First-principles data

* OsFeSb<sub>3</sub>As (Pm): DFT (PBE) (remark: doubtful: it includes the strain energy of another functional's geometry) E<sub>f</sub> 0.0 eV atom⁻¹
* ScTiN2 (Pmmn), on the lattice of ScInN2: DFT (PBE) theoretical band gap 0.0 eV